## LaAg$_2$ZnIn (Cmcm)
DFT (PBEsol) results
mean separation ⟨d⟩ between indium and its 5 closest neighbors: 2.707 angstrom